First-principles data

We ran HSE on a (001)-oriented surface of ZrHfN₂ in Pmmn, No. 59 (16.3 Å slab) and found that its calculated band gap is 0.0 eV.
We ran r2SCAN+SOC on a (111)-oriented surface of RuSr₂H₆ in Fm3̄m, No. 225 (13.0 Å slab) and found that its calculated band gap is 2.5 eV.
We ran HSE on Cd₅S₂Se₃ in Cm, No. 8 and found that its calculated band gap is 1.7 eV.
When a (100)-oriented surface of ZnHg₃Te₄ in I4̄2m, No. 121 (6.4 Å slab) is calculated with HSE (remark: doubtful: the cells may differ in a second way, such as a distortion that only some of them made, so their differences needn't come from the stated change), the calculated band gap is 1.9 eV.
When a (110)-oriented surface of Nb₄Ta₃ in I4/mmm, No. 139 (4.6 Å slab) is calculated with r²SCAN, the calculated band gap is 0.0 eV.
When the (100) surface of PtNi2Ga in I-4m2 (5.6 Å film) is calculated with TASK, the calculated band gap is 0.0 eV.
We ran DFT-LDA on a (100)-oriented surface of MgSeO₄ in I4̄, No. 82 (13.5 Å slab) and found that its calculated band gap is 3.5 eV.
We ran HSEsol on the (001) surface of SrAu3Sn3 in Pmmn (9.5 Å film) and found that its calculated band gap is 0.0 eV.